Calculated properties

With rev-vdW-DF2//r2SCAN+rVV10, we obtain for the etch step (*N)2(*NH)SiCl + Cl2(g) → (*N)(*NH)SiCl2 + *NCl (Cl2 breaking the Si-N back bond (to *N)) on β-Si3N4(0001) at a coverage of 6.0 Cl nm⁻² plus 6.0 NH nm⁻² (in-plane supercell area: 1.50 nm2) (remark: not checked against measurements) an adsorption energy before reaction (negative if bound) of -0.16 eV and a reaction energy (from the separated reactants to the product) of 2.76 eV.
Calculations on the reaction O-H* + Sb(NMe2)3 → O-Sb(NMe2)2* + HNMe2 (first ligand exchange) on hydroxylated monoclinic-phase HfO2 (-111), OH site density 2.3 per nm² terminal plus 2.3 per nm² bridging (1.31 nm² simulation cell) with HSE06-D3(BJ)//r2SCAN+rVV10 (remark: not checked against measurements) yield an adsorption energy before reaction (negative if bound) of -1.94 eV, a reaction energy (from the separated reactants to the separated products) of -1.95 eV, a reaction energy (from the separated reactants to the separated products, at the best site found) of -2.43 eV, a reaction energy (from the separated reactants to the adsorbed products, before desorption) of -2.12 eV and a desorption energy of the gaseous product of 0.17 eV.
Calculations on the reaction O-Sn(NMe2)3* + H2O2 → O-Sn(NMe2)2(OOH)* + HNMe2 (co-reactant's ligand exchange; following O-H* + Sn(NMe2)4 → O-Sn(NMe2)3* + HNMe2; the grafted Sn is bonded to one O of the surface) on α-cristobalite SiO2(101) surface with 4.9 single silanol groups/nm² (computational cell spanning 1.63 nm^2) with HSE06-D3(BJ)//r2SCAN+rVV10 with a ωB97M-V cluster correction (remark: not checked against measurements) yield an adsorption energy before reaction (negative if bound) of -0.83 eV, a reaction energy (from the separated reactants to the separated products) of -0.23 eV, a reaction energy (from the separated reactants to the adsorbed products, before desorption) of -1.00 eV and a desorption energy of the gaseous product of 0.77 eV.
Calculations on the etch step (*Ge)2(*GeH)GeH + HBr(g) → (*Ge)(*GeH)GeHBr + *GeH (HBr breaking the Ge-Ge back bond) on germanium (100) surface in the 2×1 reconstruction with one hydrogen atom at each end of every dimer (lateral cell size: 1.28 nm²) with RPBE//r2SCAN+rVV10 (remark: not checked against measurements) yield an adsorption energy before reaction (negative if bound) of 0.15 eV and a reaction energy (from the separated reactants to the product) of 0.40 eV.
With r2SCAN+rVV10, we obtain for the reaction SiF4(g) → SiF3* + F* (dissociative adsorption; SiF3 goes to the Si rest atom and F to the Si adatom) at an adatom and the nearest rest atom (bare Si and bare Si) on Si(111)-2×2, clean, adatom-terminated (computational cell spanning 1.54 nm^2) (remark: not checked against measurements) an adsorption energy before reaction (negative if bound) of -0.29 eV and a reaction energy (from the separated reactants to the product) of -1.75 eV.
Calculations on the reaction N2H4 → NH2* + NH2* (dissociative adsorption) on bare Pt(111) (1.07 nm² cell) with r2SCAN+rVV10 (remark: not checked against measurements; its electronic state is in doubt) yield an adsorption energy before reaction (negative if bound) of -1.71 eV and a reaction energy (from the separated reactants to the product, at the best site found) of -2.19 eV.
Calculations on the reaction O-H* + W(NtBu)2(NMe2)2 → O-W(NtBu)2(NMe2)* + HNMe2 (first ligand exchange) on amorphous InGaZnO4 surface with 6.9 OH groups per square nanometer (computational cell spanning 1.16 nm^2) with HSE06-D3(BJ)//r2SCAN+rVV10 (remark: not checked against measurements; one patch of a glass that a learned potential made) yield an adsorption energy before reaction (negative if bound) of -1.48 eV, a reaction energy (from the separated reactants to the separated products) of -1.49 eV, a reaction energy (from the separated reactants to the separated products, at the best site found) of -1.63 eV, a reaction energy (from the separated reactants to the adsorbed products, before desorption) of -2.00 eV and a desorption energy of the gaseous product of 0.51 eV.
With ωB97M-V//r2SCAN+rVV10, we obtain for the ligand transfer F* + Ga(NMe2)3 → NMe2* + GaF(NMe2)2, which hands NMe2 to the added Al atom (originally bonded to 5 F) on (01-12) face of α-AlF3 after addition of one AlF3 formula unit (in-plane supercell area: 1.92 nm2) (remark: not checked against measurements) an adsorption energy before reaction (negative if bound) of -2.34 eV, a reaction energy (from the separated reactants to the adsorbed products, before desorption) of -2.24 eV and a reaction energy (from the separated reactants to the separated products, in the surface's lowest form found) of -0.42 eV.
Calculations on the reaction AsH2C(CH3)3(g) → AsH2* + C(CH3)3* (dissociative adsorption; AsH2 goes to the In atom and C(CH3)3 to the P atom) at two bonded surface atoms (bare In and bare P) on clean (110) surface of InP (1.47 nm² simulation cell) with ωB97M-V//r2SCAN+rVV10 (remark: not checked against measurements) yield an adsorption energy before reaction (negative if bound) of -1.05 eV and a reaction energy (from the separated reactants to the product) of -1.48 eV.
Calculations on the ligand transfer F* + Hacac → acac* + HF, which hands acac to a top Ca atom (originally bonded to 7 F) on (111) surface of CaF2 (in-plane supercell area: 1.52 nm2) with ωB97M-V//r2SCAN+rVV10 (remark: not checked against measurements) yield an adsorption energy before reaction (negative if bound) of -0.90 eV, a reaction energy (from the separated reactants to the separated products) of 0.46 eV, a reaction energy (from the separated reactants to the adsorbed products, before desorption) of -0.18 eV and a desorption energy of the gaseous product of 0.64 eV.
With RPBE//r2SCAN+rVV10, we obtain for the reaction SiH2Cl2(g) → SiH2Cl* + Cl* (dissociative adsorption; SiH2Cl goes to the N atom and Cl to the Al atom) at two bonded surface atoms (bare Al and bare N) on pristine AlN(11-20) (computational cell spanning 1.07 nm^2) (remark: not checked against measurements) an adsorption energy before reaction (negative if bound) of -1.32 eV and a reaction energy (from the separated reactants to the product) of -1.66 eV.
With RPBE//r2SCAN+rVV10, we obtain for the reaction NH3(g) + CH3* → NH2* + CH4(g) (exchange with a surface group; the molecule's H atom bonds to the surface group's C atom, and the rest of the molecule stays on the surface) at a surface Ga atom on otherwise clean GaN(10-10), with one In atom in the nearest like top site that isn't bonded to the site (a neighbouring N bears H, 1.32 nm² cell) (remark: not checked against measurements) an adsorption energy before reaction (negative if bound) of -0.97 eV, a reaction energy (from the separated reactants to the separated products) of -0.87 eV, a reaction energy (from the separated reactants to the adsorbed products, before desorption) of -0.75 eV and a desorption energy of the gaseous product of -0.12 eV.
With rev-vdW-DF2//r2SCAN+rVV10, we obtain for the etch step O3(g) → O (on 1 S) + O2 (near the surface, with no covalent bond to it) (O3 breaking its O-O bond) on single-layer MoS2 (in-plane supercell area: 1.40 nm2) (remark: not checked against measurements) an adsorption energy before reaction (negative if bound) of -0.25 eV.
Calculations on the ligand transfer Cl* + HCOOH → HCOO* + HCl, which hands HCOO to a top Cu atom (originally bonded to 3 Cl) on (110) surface of CuCl (in-plane supercell area: 1.60 nm2) with HSE06-D3(BJ)//r2SCAN+rVV10 (remark: not checked against measurements; the whole slab distorted, so it may not be the real surface) yield an adsorption energy before reaction (negative if bound) of -0.49 eV, a reaction energy (from the separated reactants to the separated products) of 0.85 eV, a reaction energy (from the separated reactants to the adsorbed products, before desorption) of 0.56 eV and a desorption energy of the gaseous product of 0.30 eV.
Calculations on the reaction H2(g) + C2H5* → H* + C2H6(g) (exchange with a surface group; the molecule's H atom bonds to the surface group's C atom, and the rest of the molecule stays on the surface) at a surface Ga atom on otherwise adsorbate-free GaN(10-10) surface (N-H at a neighbouring site, 1.32 nm² periodic surface cell) with HSE06-D3(BJ)//r2SCAN+rVV10 (remark: not checked against measurements) yield an adsorption energy before reaction (negative if bound) of -0.19 eV, a reaction energy (from the separated reactants to the separated products) of 0.48 eV, a reaction energy (from the separated reactants to the adsorbed products, before desorption) of -0.02 eV and a desorption energy of the gaseous product of 0.51 eV.
With r2SCAN+rVV10, we obtain for the etch step COF2(g) → COF (on 1 Al and 1 O) + F (on 1 Al), with the surface's Al-Al, Al-O and Al-O parted (COF2 breaking its C-F bond) on bare α-Al2O3(0001) (1.37 nm² cell) (remark: not checked against measurements) an adsorption energy before reaction (negative if bound) of -0.96 eV and a reaction energy (from the separated reactants to the product) of -2.83 eV.
Calculations on the reaction O-AlEt2* + H2O → O-AlEt(OH)* + C2H6 (co-reactant's ligand exchange; following O-H* + AlEt3 → O-AlEt2* + C2H6; the grafted Al is bonded to one O and one OH of the surface) on amorphous Ta2O5 with 4.7 OH per nm² (1.27 nm² cell) with r2SCAN+rVV10 (remark: not checked against measurements; one patch of a glass that a learned potential made) yield an adsorption energy before reaction (negative if bound) of -0.91 eV, a reaction energy (from the separated reactants to the separated products) of -1.49 eV, a reaction energy (from the separated reactants to the adsorbed products, before desorption) of -1.88 eV and a desorption energy of the gaseous product of 0.39 eV.
Calculations on the etch step (*C)2(*CH)CH + H2O(g) → (*C)2CH(OH) + *CH2 (H2O breaking the C-C dimer bond) on diamond(100)-(2×1), with one H on each dimer atom (lateral cell size: 1.01 nm²) with HSE06-D3(BJ)//r2SCAN+rVV10 with a ωB97M-V cluster correction (remark: not checked against measurements) yield an adsorption energy before reaction (negative if bound) of -0.12 eV and a reaction energy (from the separated reactants to the product) of 1.68 eV.
Calculations on the ligand transfer F* + TiCl4 → Cl* + TiFCl3, which hands Cl to a top In atom (originally bonded to 6 F; already with 2 Cl in place of as many F) on (01-12) surface of InF3 (in-plane supercell area: 1.17 nm2) with r2SCAN+rVV10 (remark: not checked against measurements) yield an adsorption energy before reaction (negative if bound) of -1.97 eV.
Calculations on the ligand transfer F* + Sn(CH3)4 → CH3* + SnF(CH3)3, which hands CH3 to a top Zn atom (originally bonded to 4 F and 1 O) on fluorinated wurtzite ZnO(10-10), with 11.9 F per nm² (1.34 nm² cell) with HSE06-D3(BJ)//r2SCAN+rVV10 (remark: not checked against measurements; the surface is metastable, as it has a lower form) yield an adsorption energy before reaction (negative if bound) of -0.54 eV, a reaction energy (from the separated reactants to the separated products) of 0.51 eV, a reaction energy (from the separated reactants to the adsorbed products, before desorption) of -0.41 eV, a desorption energy of the gaseous product of 0.92 eV and a reaction energy (from the separated reactants to the separated products, in the surface's lowest form found) of 0.41 eV.
Calculations on the ligand transfer F* + HfCl4 → Cl* + HfFCl3, which hands Cl to a top La atom (originally bonded to 9 F) on LaF3(0001) (1.33 nm² cell) with ωB97M-V//r2SCAN+rVV10 (remark: not checked against measurements) yield an adsorption energy before reaction (negative if bound) of -2.17 eV, a reaction energy (from the separated reactants to the separated products) of -0.42 eV, a reaction energy (from the separated reactants to the adsorbed products, before desorption) of -2.31 eV and a desorption energy of the gaseous product of 1.90 eV.
With r2SCAN+rVV10, we obtain for the etch step F2(g) → F (on a further Si) + F (on the site's neighbour Ge and a further Ge), with the surface's Ge-Ge parted (the first reaction of F2 near the Si-Ge back bond of (*Ge)2(*GeF)SiF) on Si0.5Ge0.5(100)(2×1) with two F per dimer (one on each atom) (at a site with one Si that starts bonded to F at 1.59, Ge at 2.38, Ge at 2.39 and Ge at 2.46 Å, 1.22 nm² cell) (remark: not checked against measurements; one random arrangement of the alloy) an adsorption energy before reaction (negative if bound) of -0.25 eV and a reaction energy (from the separated reactants to the product) of -5.38 eV.